Calculated properties

SiGe₄C [P3m1, #156]; HSE06 hybrid DFT; calculated band gap 0.0 eV